First-principles data

Calculations on the (1 0 0) face of Pd3YS4 (space group Pm-3n, no. 223) (terminated by half a plane of YPd2, with PdS4 beneath) with DFT-r2SCAN yield a displacement of surface yttrium atoms away from the middle of the slab of -0.69 Å and a displacement of surface palladium atoms away from the middle of the slab of -1.08 Å.
With DFT-HSE06, we obtain for the (2 0 -1) face of CaSb2F8 (space group C2/m, no. 12) (F-terminated, with F and 2 F beneath, from the bulk band edges) an EA of 2.77 eV.